Computed values

| Crystal | Space group | Case | Functional | Result |
|---|---|---|---|---|
| ordered Cs0.25Rb0.25Li0.5I | Imm2 | +1% biaxial strain parallel to (100) | r²SCAN | mean electronic relative permittivity 2.895; long-wavelength refractive index (mean over directions) 1.702 |
| RbCaCO3F | P-6m2 | - | SevenNet-0+D3(BJ) (machine-learned potential) | bulk modulus 53 GPa |
| cesium hexafluorostannate | P-3m1 | - | optB88-vdW | volume 19.2 Å³ per atom |
| Bi4Te4SeS | P2/m | - | r²SCAN | hole mass (harmonic mean over directions) 0.192 m_e |